DFT results

DFT-HSE06 run on tetragonal CoRu2Sc3 (110) surface in P4/mmm, 8.9 Å film finished: workfunction = 3.92 eV
r2SCAN+SOC run on tetragonal Ag4Sr (100) surface in I4/mmm, 4.3 Å film (remark: doubtful) finished: workfunction = 3.88 eV
DFT-r2SCAN run on TiVGe in Pnma, (001) surface, 4.0 Å film finished: workfunction = 4.34 eV
DFT-r2SCAN run on Cr3N2, (0001) slab, about 7 Å thick finished: workfunction = 5.65 eV
DFT-r2SCAN run on cubic FeMnTa2 (110) surface in Fm-3m, 6.4 Å film finished: workfunction = 4.66 eV
DFT (LDA) run on Sc2MoSi2 in P4/mbm, (100) surface, 13.3 Å film finished: workfunction = 3.94 eV
r2SCAN+rVV10+SOC run on BaY3Ru in P63/mmc, (10-10) surface, 20.2 Å film finished: workfunction = 2.79 eV
DFT-PBEsol run on tetragonal AgNiPt4 (101) surface in P4/mmm, 10.7 Å film finished: workfunction = 5.16 eV
DFT-PBEsol run on FeCo3Ni8 in P-31m, (10-10) surface, 11.0 Å film finished: workfunction = 4.61 eV
DFT-HSE06 run on hexagonal Zn2IrY3Mg3 (10-10) surface in P-62m, 6.2 Å film finished: workfunction = 2.98 eV
WC run on Sn2V, (0001) slab, about 7 Å thick, with Pb for the outermost Sn finished: workfunction = 3.84 eV
DFT-r2SCAN run on CrNi4 in I4/m, (001) surface, 5.2 Å film finished: workfunction = 4.64 eV